fully Cl-covered Si(111) (one terminal Cl per top Si), C atom (in C2H6Al; bonded to 3 H and Al; one of 2 alike) of reacted AlMe3 (split into C2H6AlCl (with Cl from the slab, with no bond to the surface) and CH3 (on Si)), surface coverage 0.87 nm⁻² | r2SCAN ΔSCF on r2SCAN+rVV10 geometries (remark: not checked against measurements; other products may be lower) | C 1s BE shift from the vapor-phase AlMe3 value for C with bonds to 3 H and Al: -0.77 eV | C 1s XPS binding energy shift due to initial-state effects, relative to C attached to 3 H and Al in trimethylaluminum (TMA) vapor: 0.44 eV | final-state (screening) part of the C 1s shift (relative to C bonded to 3 H and Al in gaseous AlMe3): -1.21 eV
monoclinic HfO2 in P21/c, interstitial C, net spin 1 μB at charge -1 and 0 μB at charge -2, in a metastable form at charge -1 | DFT (r2SCAN) (remark: one charge is never the lowest (negative U); the host also self-traps holes; such energies were too low in their lab check) | Eem for hole capture at q = -2 (vertical, if radiative): 1.60 eV | E_opt (vertical), hole photoionization to the valence band from charge -1: 3.75 eV